crystal & symmetry & observed & functional & K$_{0}$ [GPa] \\
\hline
ScPtPdZn & I-4m2 & - & PET-OMat-S (machine-learned potential) & 135 \\
In$_{2}$Rb$_{2}$As$_{2}$O & C2/m & - & SevenNet-l3i5+D3(BJ) (machine-learned potential) & 23 \\
NaAlS2 & R-3m & - & PBEsol & 63 \\
MgCa$_{3}$AsSe$_{2}$Cl & Immm & - & PBE0 & 48 \\
MgSiO$_{3}$ & C2/m & MgSiO3 (orthorhombic): bulk modulus = 107.79 GPa (single crystal, 298 K, adiabatic, Hill average from single-crystal constants, Brillouin scattering) & PET-OMAD-S (machine-learned potential) & 132 \\
LaTeF & P4/nmm & - & LDA & 83 \\
ZrSnNa$_{2}$Se$_{4}$ & P2/m & - & PBEsol & 39 \\
YCuGe & P63mc & - & MACE-MPA-0 (machine-learned potential) & 80 \\